Formula	System	Method	Remark	Result
a-InGaZnO4 model prepared by cooling at 3 K/ps	O atom (bonded to 2 In and 2 Zn; 2.88 Å from the defect) at interstitial H (charge -1; as H on metal; nearest metals Zn at 1.6 Å, Ga at 2.0 Å, Zn at 2.2 Å, Zn at 2.8 Å and Ga at 2.9 Å)	r2SCAN meta-GGA	such values missed their lab check; a learned potential made the glass; usually not the lowest form at this charge	¹⁷O NMR quadrupolar coupling parameter C_Q 3.77 MHz; quadrupole asymmetry parameter η 0.85
amorphous In-Ga-Zn-O (In:Ga:Zn = 1:2:1)	O atom (bonded to 1 In and 2 Ga; 3.63 Å from the defect) at an O vacancy (charge +2; the missing O was bonded to 1 In, 1 Ga and 1 Zn; nearest metals Zn at 2.1 Å, Ga at 2.7 Å, In at 2.9 Å, Zn at 3.4 Å and Ga at 3.5 Å)	HSE06 on r2SCAN geometries	such values missed their lab check; a learned potential made the glass; includes a lasting rearrangement of the glass	¹⁷O NMR quadrupolar coupling parameter C_Q 5.95 MHz
amorphous In-Ga-Zn-O (In:Ga:Zn = 1:3:2)	O atom (bonded to 1 In, 1 Ga and 1 Zn; 3.44 Å from the defect) at interstitial H (charge +1; as a hydroxyl; nearest metals Ga at 2.5 Å, Zn at 2.6 Å, Zn at 2.6 Å, Zn at 2.7 Å and Zn at 2.7 Å)	HSE06 on r2SCAN geometries	such values missed their lab check; a learned potential made the glass	¹⁷O NMR quadrupolar coupling parameter C_Q 2.35 MHz
amorphous In-Ga-Zn oxide (In:Ga:Zn = 2:2:1)	O atom (bonded to 1 In and 2 Ga at 1.85 to 2.15 Å), defect-free, quenched sample 7	r2SCAN with semicore states	such values missed their lab check; a learned potential made the glass	¹⁷O NMR quadrupolar coupling parameter C_Q 5.20 MHz
amorphous In-Ga-Zn-O (In:Ga:Zn = 5:1:6)	O atom (bonded to 3 In and 1 Zn; to 3 In without the defect; 3.36 Å from the defect) at an O vacancy holding one H (charge -1; as H on metal; the missing O was bonded to 4 In; nearest metals In at 1.7 Å, In at 2.2 Å, In at 2.3 Å, In at 2.6 Å and In at 3.7 Å)	r2SCAN meta-GGA	such values missed their lab check; a learned potential made the glass; it may ionize in a larger cell; metals trap two of the electrons, and in HSE06 such forms are almost never as stable as charge +1	¹⁷O NMR quadrupolar coupling parameter C_Q -2.70 MHz; quadrupole asymmetry parameter η 0.83
amorphous In-Ga-Zn-O (In:Ga:Zn = 3:1:2)	O atom (bonded to 2 Ga and 1 Zn at 1.83 to 1.94 Å) (the higher in coupling of 2 such), defect-free, quenched sample 4	r2SCAN with semicore states	such values missed their lab check; a learned potential made the glass	¹⁷O NMR quadrupolar coupling parameter C_Q 5.63 MHz
amorphous In-Ga-Zn-O (In:Ga:Zn = 1:1:4)	O atom (bonded to 2 Ga and 1 Zn; 3.71 Å from the defect) at an O vacancy (charge +2; the missing O was bonded to 2 In, 1 Ga and 1 Zn; nearest metals In at 1.9 Å, Zn at 2.0 Å, Ga at 2.4 Å, In at 2.6 Å and Zn at 3.2 Å)	LAK on r2SCAN geometries	such values missed their lab check; a learned potential made the glass	¹⁷O NMR quadrupolar coupling parameter C_Q 4.44 MHz
amorphous In-Ga-Zn-O (In:Ga:Zn = 2:1:1)	O atom (bonded to 3 In at 2.02 to 2.11 Å), defect-free, quenched sample 7	LAK on r2SCAN geometries	such values missed their lab check; a learned potential made the glass	¹⁷O NMR quadrupolar coupling parameter C_Q 4.64 MHz
amorphous In-Ga-Zn-O (In:Ga:Zn = 2:1:3)	O atom (bonded to 1 In and 3 Zn; 3.35 Å from the defect) at an O vacancy holding one H (charge -1; as H on metal; the missing O was bonded to 1 In, 2 Ga and 1 Zn; nearest metals Ga at 1.3 Å, In at 1.7 Å, Zn at 2.7 Å, Ga at 3.1 Å and Zn at 3.3 Å)	r2SCAN meta-GGA	such values missed their lab check; a learned potential made the glass; metals trap two of the electrons, and in HSE06 such forms are almost never as stable as charge +1	¹⁷O NMR quadrupolar coupling parameter C_Q -3.24 MHz; quadrupole asymmetry parameter η 0.51
amorphous In-Ga-Zn-O (In:Ga:Zn = 1:1:2)	O atom (bonded to 1 Ga and 2 Zn; 2.79 Å from the defect) at an O vacancy (charge 0; the missing O was bonded to 2 In and 2 Zn; nearest metals Zn at 1.7 Å, In at 1.7 Å, In at 2.3 Å, Zn at 3.0 Å and Ga at 3.5 Å)	LAK on r2SCAN geometries	such values missed their lab check; a learned potential made the glass; the structure isn't a minimum in HSE06	¹⁷O NMR quadrupolar coupling parameter C_Q 4.36 MHz
amorphous indium zinc oxide with an atomic In:Zn ratio of 1:2	O atom (bonded to 1 In and 2 Zn; 3.97 Å from the defect) at an O vacancy holding one H (charge -1; as H on metal; the missing O was bonded to 1 In and 2 Zn; nearest metals Zn at 1.8 Å, Zn at 2.0 Å, In at 2.2 Å, In at 3.2 Å and Zn at 3.3 Å)	r2SCAN meta-GGA	such values missed their lab check; a learned potential made the glass; it may ionize in a larger cell; metals trap two of the electrons, and in HSE06 such forms are almost never as stable as charge +1	¹⁷O NMR quadrupolar coupling parameter C_Q 4.26 MHz; quadrupole asymmetry parameter η 0.68
amorphous indium zinc oxide with an atomic In:Zn ratio of 5:1	O atom (bonded to 3 In at 2.07 to 2.16 Å), defect-free, quenched sample 2	r2SCAN meta-GGA	such values missed their lab check; a learned potential made the glass	¹⁷O NMR quadrupolar coupling parameter C_Q 6.07 MHz; quadrupole asymmetry parameter η 0.32
amorphous In-Ga-Zn-O (In:Ga:Zn = 2:3:1)	O atom (neighbours Ga at 1.87 Å (which has 4 O), In at 2.15 Å (5 O), In at 2.18 Å (6 O); 2.6 Å from the defect) at an O vacancy (charge +2; the missing O was bonded to 1 In and 2 Ga; nearest metals Ga at 2.2 Å, In at 2.3 Å, Ga at 2.4 Å, Ga at 3.4 Å and Zn at 3.5 Å)	HSE06 on r2SCAN geometries	such values missed their lab check; a learned potential made the glass	¹⁷O NMR quadrupolar coupling parameter C_Q 5.21 MHz; quadrupole asymmetry parameter η 0.76
amorphous indium zinc oxide with an atomic In:Zn ratio of 2:1	O atom (bonded to 3 In; 3.17 Å from the defect) at an O vacancy (charge 0; the missing O was bonded to 3 In; nearest metals In at 1.6 Å, In at 2.0 Å, In at 2.3 Å, In at 3.6 Å and In at 3.6 Å)	LAK on r2SCAN geometries	such values missed their lab check; a learned potential made the glass; it may ionize in a larger cell	¹⁷O NMR quadrupolar coupling parameter C_Q -3.54 MHz
amorphous In-Ga-Zn-O (In:Ga:Zn = 1:3:6)	O atom (bonded to 1 In and 2 Zn; 2.22 Å from the defect) at interstitial H (charge +1; as a hydroxyl; nearest metals Zn at 2.5 Å, In at 2.5 Å, Zn at 2.8 Å, In at 2.8 Å and Zn at 2.8 Å)	r2SCAN meta-GGA	such values missed their lab check; a learned potential made the glass; the sign means little, as η is near 1	¹⁷O NMR quadrupolar coupling parameter C_Q -3.69 MHz; quadrupole asymmetry parameter η 0.95
Ga2O3 with an amorphous structure	O atom (bonded to 3 Ga; 2.46 Å from the defect) at an O vacancy holding one H (charge -1; as H on metal; the missing O was bonded to 4 Ga; nearest metals Ga at 1.9 Å, Ga at 2.1 Å, Ga at 2.2 Å, Ga at 2.3 Å and Ga at 3.2 Å)	r2SCAN meta-GGA	such values missed their lab check; a learned potential made the glass; metals trap two of the electrons, and in HSE06 such forms are almost never as stable as charge +1	¹⁷O NMR quadrupolar coupling parameter C_Q 6.13 MHz; quadrupole asymmetry parameter η 0.50
amorphous In-Ga-Zn-O (In:Ga:Zn = 4:2:3)	O atom (bonded to 1 In and 2 Ga; to 2 In and 2 Ga without the defect; 3.02 Å from the defect) at an O vacancy holding one H (charge +1; as H on metal; the missing O was bonded to 2 In and 1 Ga; nearest metals Ga at 1.7 Å, In at 2.2 Å, In at 2.3 Å, Zn at 2.7 Å and Zn at 3.5 Å)	r2SCAN meta-GGA	such values missed their lab check; a learned potential made the glass	¹⁷O NMR quadrupolar coupling parameter C_Q 6.23 MHz; quadrupole asymmetry parameter η 0.35
amorphous indium gallium oxide with an atomic In:Ga ratio of 3:1	O atom (bonded to 3 In and 1 Ga; 3.07 Å from the defect) at interstitial H (charge -1; as a hydroxyl; nearest metals In at 2.6 Å, In at 2.6 Å, In at 2.7 Å, Ga at 2.8 Å and Ga at 2.9 Å)	HSE06 on r2SCAN geometries	such values missed their lab check; a learned potential made the glass; it may ionize in a larger cell; metals trap two of the electrons, and in HSE06 such forms are almost never as stable as charge +1	¹⁷O NMR quadrupolar coupling parameter C_Q -2.58 MHz
amorphous In-Ga-Zn-O (In:Ga:Zn = 2:1:2)	O atom (bonded to 1 In, 1 Ga and 2 Zn; 2.85 Å from the defect) at interstitial H (charge -1; as H on metal; nearest metals Zn at 1.8 Å, In at 1.8 Å, Zn at 3.0 Å, Ga at 3.0 Å and In at 3.0 Å)	r2SCAN meta-GGA	such values missed their lab check; a learned potential made the glass; usually not the lowest form at this charge; includes a lasting rearrangement of the glass	¹⁷O NMR quadrupolar coupling parameter C_Q -1.42 MHz; quadrupole asymmetry parameter η 0.39
amorphous gallium zinc oxide with an atomic Ga:Zn ratio of 5:1	O atom (bonded to 3 Ga; 3.53 Å from the defect) at interstitial H (charge -1; as a hydroxyl; nearest metals Zn at 2.4 Å, Ga at 2.4 Å, Ga at 2.9 Å, Ga at 3.1 Å and Ga at 3.6 Å)	HSE06 on r2SCAN geometries	such values missed their lab check; a learned potential made the glass; metals trap two of the electrons, and in HSE06 such forms are almost never as stable as charge +1; includes a lasting rearrangement of the glass	¹⁷O NMR quadrupolar coupling parameter C_Q 5.84 MHz
amorphous indium zinc oxide with an atomic In:Zn ratio of 1:1	O atom (bonded to 1 In and 3 Zn; to 1 In and 4 Zn without the defect; 3.95 Å from the defect) at interstitial H (charge +1; as a hydroxyl; nearest metals Zn at 2.4 Å, In at 2.5 Å, Zn at 2.6 Å, In at 2.7 Å and Zn at 2.7 Å)	HSE06 on r2SCAN geometries	such values missed their lab check; a learned potential made the glass; includes a lasting rearrangement of the glass	¹⁷O NMR quadrupolar coupling parameter C_Q 1.24 MHz